According to DFT (PBE), TiBaO2 (space group R3m) (in the BaHfO2 lattice) has a DOS within ~0.2 eV of EF of 0.882 states/eV per atom and an average Fermi velocity of 1.971 10⁵ m/s. At the LDA (VWN) level, Co6VTa (space group P-6m2) shows a DOS within ~0.2 eV of EF of 0.950 states/eV per atom. At the optB88-vdW level, SrGa2 (strontium digallide) (space group P6/mmm) shows a DOS within ~0.2 eV of EF of 0.462 states/eV per atom and an average Fermi velocity of 5.406 10⁵ m/s. At the GFN1-xTB (tight binding) level, SnSi3C2Ge2 (space group Cmm2) (at 7.5 GPa) shows a DOS within ~0.2 eV of EF of 0.244 states/eV per atom. At the DFT (PBE) level, Ta2ZrC2Si (space group P-3m1) shows a DOS within ~0.2 eV of EF of 0.593 states/eV per atom. At the DFT (PBEsol) level, Ba2PTaO6 (space group P4/mmm) shows a DOS within ~0.2 eV of EF of 0.055 states/eV per atom. At the GFN1-xTB (tight binding) level, Ge9Sn (space group R3m) shows a DOS within ~0.2 eV of EF of 0.052 states/eV per atom. According to PBE+D3(BJ), Re2SSe3 (space group P3m1) has a DOS within ~0.2 eV of EF of 0.718 states/eV per atom.